{"compound": "amorphous SiO2 with 4.1 OH per nm²", "system": "reaction O-H* + Ru(EtCp)2 → O-Ru(EtCp)* + EtCpH (Ru(EtCp)2 = bis(ethylcyclopentadienyl)ruthenium) at a full inhibitor layer of (3-aminopropyl)triethoxysilane (bound by APTES + H* → SiC7H18NO2* + C2H6O; 1.4 per nm²), less one molecule per cell,, 1.45 nm² cell, gas at 10 Pa", "method": "transition-state theory on HSE06-D3(BJ)//r2SCAN+rVV10", "remark": "not checked against measurements; one patch of a glass that a learned potential made; the slab has a lower form; with estimated vibrations", "log10 of the desorption rate constant of the gaseous product in s⁻¹ at 250 °C": 8.0, "log10 of the reaction probability per surface collision at 250 °C": -21.1}
{"compound": "OH-terminated amorphous HfO2 (6.7 OH nm⁻²)", "system": "reaction O-H* + Hf(NEtMe)4 → O-Hf(NEtMe)3* + HNEtMe (Hf(NEtMe)4 = tetrakis(ethylmethylamido)hafnium) at a full inhibitor layer of (dimethylamino)trimethylsilane (bound by SiMe3(NMe2) + H* → SiC3H9* + C2H7N; 2.5 per nm²), 10 Pa gas pressure, 1.19 nm² cell", "method": "transition-state theory on optB88-vdW//r2SCAN+rVV10", "remark": "not checked against measurements; a surface atom is drawn up, over an unknown barrier; one patch of a glass that a learned potential made; other bonds change too; with estimated vibrations", "log10 of the desorption rate constant of the gaseous product in s⁻¹ at 250 °C": 9.4}